DFT results

At the MACE-MPA-0 (machine-learned potential) level, the Ni-Al compound Ni2Al3 (I4/mmm) shows a GH of 42.78 GPa, a Young's modulus (Voigt–Reuss–Hill average) of 117.3 GPa, an elastic constant C11 of 163.4 GPa, an elastic constant C12 of 151.6 GPa, an elastic constant C13 of 135.2 GPa and an elastic constant C33 of 200.7 GPa. Experimentally, Ni2Al3 (P-3m1) has a Young's modulus of 224 GPa.
At the HSE06 level, sodium uranium oxide (NaUO4) (R-3m) shows a calculated VBM–CBM gap of 0.00 eV.
According to r2SCAN, Fe3CoPdNi (P3m1) has a total magnetic moment per atom of 1.91 μ_B/atom.
According to PBEsol, iridium silicide (Ir2Si) (I4/mmm) (on the lattice of Pt2Si) has an elastic constant C13 of 140.3 GPa, an elastic constant C33 of 300.8 GPa, an elastic constant C44 of 45.76 GPa and a ν_VRH of 0.382.